Calculated properties

- Ag3YCl6 in #148, ion: Ag, by: vacancy, directions: 1: r²SCAN+rVV10 (on a learned potential's structures, which DFT didn't relax again where its forces were small, with any size correction from that potential's own relaxations) Ag vacancy migration barrier 0.23 eV